First-principles data

Cs2SrZn2Se2S2 (space group C2/m) / DFT (PBEsol) / V/N 29 Å³ per atom